Simulation summary

We ran GAM on V3Se4Te2 (P3m1) (no spin) and found that its density of states N(E) averaged over approximately E$_{F}$ ± 0.4 eV is 0.905 states/eV per atom.
We ran r2SCAN on Mg$_{4}$La$_{4}$Li$_{3}$CdIn$_{4}$ (P$\bar{4}$3m) and found that its density of states N(E) averaged over approximately E$_{F}$ ± 0.4 eV is 0.420 states/eV per atom, its G$_{Hill}$ is 24.13 GPa, its aggregate Young's modulus Y (VRH) is 61.26 GPa, its elastic constant C$_{11}$ is 69.15 GPa, its elastic constant C$_{12}$ is 31.84 GPa and its elastic constant C$_{44}$ is 28.66 GPa.
When Zr$_{2}$Pt$_{2}$Te$_{3}$Se$_{5}$ (Pm) (+1.6% uniaxial strain along [010]) is calculated with LDA, the density of states N(E) averaged over approximately E$_{F}$ ± 0.4 eV is 0.230 states/eV per atom.
We ran optPBE-vdW on Zn$_{2}$Ni$_{12}$CuAg intermetallic (Cmmm) (-2.25% biaxial strain in the (001) plane) and found that its density of states N(E) averaged over approximately E$_{F}$ ± 0.4 eV is 1.303 states/eV per atom, its electron spin polarization in an energy window around E$_{F}$ is -38.03 % and its largest local spin magnetic moment μ$_{spin}$ is 0.441 μ_B.